Simulation summary

rock-salt TiN was studied in LDA, where its density of states within about 0.2 eV of the Fermi level equals 0.386 states/eV per atom, its mean Fermi velocity equals 7.556 10⁵ m/s, its shear modulus (Hill average) equals 212.7 GPa, its Young's modulus (Hill average) equals 524.0 GPa, its elastic constant C11 equals 692.6 GPa and its elastic constant C12 equals 142.0 GPa. When TiN (Fm-3m) is measured, the shear modulus is 176.2 GPa, the Young's modulus is 350 GPa, the C11 is 631 GPa (cubic) and the C12 is 165 GPa (cubic).